LiIn2PuBr6 in R-3
functional: r2SCAN+rVV10
electron mass (in the ab plane): 16 m_e
electron mass (along c): 22 m_e

C18H26F12HgN2P2S2 in P-1
functional: r2SCAN+rVV10
electron mass (along [110]): 0.69 m_e
electron mass (at 20° from [1−10]): 4.2 m_e

LiTlZrSe₃ in P2₁/m, No. 11
functional: r2SCAN+rVV10
electron mass (along b): 0.40 m_e
electron mass (at 11° from [101]): 12 m_e
electron mass (at 15° from [10−1]): 30 m_e

U2NpN6 in C2/m
functional: r²SCAN
electron mass (along b): 0.94 m_e
electron mass (at 20° from c): 1.4 m_e
electron mass (at 20° from the normal to the bc plane): 7.9 m_e

α-MnMoO4 in C2/m
functional: r2SCAN+U
electron mass (along b): 2.9 m_e
electron mass (at 7° from [10−1]): 4.4 m_e
electron mass (at 16° from [101]): 37 m_e

YAlS₃ in Pnma, No. 62
functional: r²SCAN
electron mass (along b): 0.64 m_e
electron mass (along c): 0.84 m_e
electron mass (along a): 1.1 m_e

Cs2Sr2IrO6 in C2/m
functional: r²SCAN
electron mass (along a): 2.6 m_e

Ba₃NiON₂ in P4/mmm, No. 123
functional: r²SCAN
electron mass (in the ab plane): 0.64 m_e
electron mass (along c): 0.81 m_e

Cu₂MnSnTe₂S₂ in C2, No. 5
functional: r²SCAN
electron mass (at 14° from a): 0.14 m_e
electron mass (along b): 0.21 m_e
electron mass (at 14° from the normal to the ab plane): 0.29 m_e

NbV₃(PO₄)₆ in P1, No. 1
functional: r2SCAN+U
electron mass (at 9° from c): 13 m_e
electron mass (at 25° from [011]): 41 m_e

RbCeAuSe₃ in Cmcm, No. 63
functional: r2SCAN+rVV10
electron mass (along a): 17 m_e

AgBIF₄ in C2/m, No. 12
functional: r2SCAN+rVV10
electron mass (along c): 0.12 m_e